Calculated properties

| compound | method | interface energy E_int [J/m2] |
|---|---|---|
| NiBi2 contact to InAlAs2(001) | r2SCAN | 0.57 |
| HfCo2 contact to AlGaN2(10-10) | r2SCAN | 0.81 |
| ScGe contact to AlGaN2(10-10) | r2SCAN | 0.88 |
| ErSb contact to InP(100) | r2SCAN | -0.12 |
| TiRe on Si(110) | r2SCAN | 0.44 |
| Y5Si3 on Si(001), with segregated Cl | r2SCAN | -0.43 |
| WGe2 contact to AlGaN2(10-10) | r2SCAN | 2.11 |
| ScCu2Ga contact to In2AsP(001) | r2SCAN | -0.18 |
| LaSn3 on diamond(110) | r2SCAN | 4.22 |
| RhPb2 on SiGe(001) | r2SCAN | 0.25 |
| C49-TiSi2 on AlGaN2(000-1) | r2SCAN | 0.76 |
| VPt2 on InAlAs2(001) | r2SCAN | 0.64 |
| Y contact to β-Ga2O3(100) | r2SCAN | -8.21 |
| Y3Si5 contact to Si(100), with segregated Cl | r2SCAN | 0.47 |
| Mo3S4 contact to 6H-SiC(0001) | r2SCAN | 2.08 |
| YGa on β-Ga2O3(001) | r2SCAN | -2.61 |
| ErGa3 contact to 4H-SiC(0001) | r2SCAN | 1.66 |
| Ca2In contact to Si(100) | r2SCAN | 0.06 |
| ScNi2Ga on GaN(0001) | r2SCAN | 1.11 |
| WGe2 contact to 6H-SiC(0001) | r2SCAN | 2.09 |
| C49-TiSi2 contact to GaP(100) | r2SCAN | 0.27 |
| NbH2 contact to 4H-SiC(000-1) | r2SCAN | 1.26 |
| CoSi2 on Si(001), with segregated Mo | r2SCAN | 1.07 |
| Rh2Ge contact to BeTe(001) | r2SCAN | 1.03 |
| Ni3B contact to c-BN(110) | r2SCAN | 4.14 |
| NiAs contact to SiGe(110) | r2SCAN | 0.71 |
| TaSi2 contact to c-BN(001) | r2SCAN | 4.33 |
| Nb3Pt contact to GaP(110) | r2SCAN | 0.71 |
| V3Si contact to Si(110), with segregated Al | r2SCAN | 0.76 |
| LaSi contact to Ga2AsSb(001) | r2SCAN | -0.46 |
| Cu2Sb contact to AlN(0001) | r2SCAN | 1.85 |
| ZrSi on 3C-SiC(001) | r2SCAN | 2.31 |